First-principles data

HSE06 on r²SCAN geometries run on amorphous Ga2O3, Ga atom (bonded to 5 O at 1.83 to 2.26 Å), quenched structure 4, no defects (remark: such values missed their lab check; a learned potential made the glass) finished: quadrupole interaction constant C_Q of the ⁷¹Ga nucleus = -18.2 MHz
HSE06 on r²SCAN geometries run on amorphous oxide with a metal composition of In:Ga:Zn = 4:2:3, Ga atom (bonded to 4 O; 3.61 Å from the defect) at interstitial H (charge -1; as H on metal; nearest metals Zn at 1.7 Å, In at 2.0 Å, Zn at 2.4 Å, Ga at 3.2 Å and In at 3.2 Å) (remark: such values missed their lab check; a learned potential made the glass; usually not the lowest form at this charge) finished: quadrupole interaction constant C_Q of the ⁷¹Ga nucleus = 16.2 MHz
r2SCAN run on zinc-blende Si0.5Ge0.5, complex of a Si vacancy and interstitial H, an ordered alloy, charge +1, C3v symmetry, local vibrational mode: the highest of 2, mainly a stretch of Ge-H (remark: a nearby empty level may soften the modes too much; the cell may be too small) finished: harmonic vibrational wavenumber = 1987 cm^-1, harmonic vibrational frequency (64-site supercell, single k-point) = 2027 cm^-1, harmonic wavenumber with deuterium substituted for the hydrogen atom of the defect = 1414 cm^-1
r2SCAN run on Nb (space group Im-3m), Si migration by the interstitial mechanism (remark: not checked against measurements) finished: dissolution energy of Si at the rate-limiting saddle point (reference: bulk silicon) = 1.60 eV